Calculated properties

formula, space group, system, method, remark, result
hafnium telluride (Hf₅Te₄), "I4/m, tetragonal", "manganese on the hafnium site (13-fold site), substitution level 1/15", DFT-PBEsol, -, DOS near E_F (about ±0.4 eV) 0.603 states/eV per atom; spin polarization near the Fermi level 3.92 %; cell spin magnetic moment 2.689 μB; highest spin magnetic moment among all atomic sites 3.326 μB
potassium manganese antimonide (KMnSb), "P4/nmm, tetragonal", "(100) face, 9.1 Å slab", PBEsol+DMFT, not the ground state, maximum long-time d-shell magnetic moment in the paramagnetic phase 3.804 μB; largest unscreened (instantaneous) d-shell local moment 3.900 μB